According to DFT (PBEsol), VNi7 (space group P-6m2) (on the lattice of HfNi7) (remark: doubtful: the average over energy may be far from the value at the Fermi level itself, and can even change the other way) has a mean density of states in a window of roughly ±0.2 eV centred on EF of 1.605 states/eV per atom.